Task: estimate the r²SCAN+rVV10 result for Sr(H2SO4)(HSO4)2 in P-1.
Answer: layer thickness between outermost nuclei 10.76 Å, layer spacing in the crystal 9.82 Å and shortest contact between layers 1.62 Å

Task: estimate the hybrid DFT (HSE06) result for a Sn–Ge defect pair (Sn_{C}–Ge_{C}) in cubic diamond (carbon) (remark: Ge_C–Sn_C(0) may not be converged).
Answer: net spin moment (charge 0) 0 μB

Q: What does DFT (r2SCAN) give for a (101)-oriented surface of Ta2W in I4/mmm (terminated by Ta over W)?
A: The tensile surface stress averaged over directions is 3.3 N/m.

Task: estimate the r²SCAN with HSE06 band edges result for a F atom occupying an O lattice site in DyMoO4Cl in C2/m (site 8j at 0.2 0.31 0.15, in the growth that favours it most).
Answer: formation energy with Fermi level in mid gap 0.80 eV

Q: What does DFT (r2SCAN) give for a (110)-oriented surface of cubic perovskite strontium ferrate(IV) (terminated by a half-occupied layer of O over SrFeO)?
A: The surface energy is 1.01 J/m2.

Q: What does DFT (r2SCAN) give for a (100)-oriented surface of TbNi4Au in F-43m (terminated by Au over 2 Ni)?
A: The work function is 4.89 eV.

Task: estimate the DFT (r2SCAN) result for a random alloy of Ir0.75Rh0.25Ge in Pnma.
Answer: energy of formation -0.40 eV/atom

Task: estimate the DFT (r2SCAN) result for a (001)-oriented surface of Sr3MgRh3 in Cmcm (terminated by a half-occupied layer of SrRh over Sr).
Answer: surface energy 1.00 J/m2

Task: estimate the hybrid DFT (HSE06) result for a (100)-oriented surface of Sr2GaNbO6 in I4/m (terminated by 2 O over Sr2GaNbO2, from the bulk band edges).
Answer: electron affinity 2.58 eV

Task: estimate the r²SCAN with HSE06 band edges result for a Dy atom occupying a La lattice site in monoclinic lanthanum monosilicate (site 4e at 0.01 0.12 0.23, in the growth that favours it most) (remark: further charges may be stable).
Answer: formation energy with Fermi level at valence band top (charge +2) -1.14 eV, formation energy with Fermi level at valence band top (charge +1) -0.61 eV and formation energy with Fermi level at valence band top (charge 0) 0.21 eV

Task: estimate the r²SCAN with HSE06 band edges result for the vanadium self-interstitial in ilmenite-type CuVO3 in R-3 (remark: further charges may be stable).
Answer: transition level above valence band (+5/+4) 0.44 eV, transition level below conduction band (+5/+4) 1.01 eV, transition level above valence band (+4/+3) 0.83 eV, transition level below conduction band (+4/+3) 0.62 eV, transition level above valence band (+3/+2) 0.93 eV and transition level below conduction band (+3/+2) 0.52 eV

Q: What does DFT (r2SCAN) give for the (100) surface of SrPtAuSn2 in P4/nmm (ending in SrPtAuSn2 over SrPtAuSn2)?
A: The work function is 3.97 eV.

Task: estimate the DFT (r2SCAN) result for a (100)-oriented surface of Y2P4O13 in C222_1 (terminated by a half-occupied layer of O over 2 O (out of PO2), a half-occupied layer of Y2P2O4, P (out of PO2), a half-occupied layer of O and O).
Answer: outer atoms move out from slab middle (O) -0.15 Å

Q: What does DFT (r2SCAN) give for the (100) surface of Ni2GeSi in P21/m (ending in half a plane of Ge over Ni and, on the other side, ending in half a plane of Ge over Si)?
A: The mean surface energy is 2.01 J/m² and the mean tensile surface stress averaged over directions is 2.7 N/m.

Q: What does DFT (r2SCAN) give for a (112)-oriented surface of GdAg2Si2 in I4/mmm (terminated by Si over GdAg2)?
A: The surface energy is 1.17 J/m2.

Task: estimate the r²SCAN with HSE06 band edges result for a H interstitial in praseodymium oxytelluride in I4/mmm (in the growth that favours it most).
Answer: formation energy with Fermi level at valence band top (charge +1) 0.80 eV and formation energy with Fermi level at valence band top (charge -1) 2.77 eV